DFT results

Crystal & Symmetry & Case & Method & Calculated smallest direct gap [eV] \\
\hline
InGaS$_{2}$Se & Cm, #8 & +2.25% (001) biaxial strain & LDA & 0.328 \\
LaCuS$_{2}$ & Pmma, #51 & - & HSE06 & 1.374 \\